First-principles data

When Sb2Te3 (R-3m) is measured, the formation enthalpy is -56.5 kJ/mol (rhombohedral, 298 K). rhombohedral antimony(III) telluride in R-3m was studied in rev-vdW-DF2, where its energy of formation equals -0.1 eV per atom.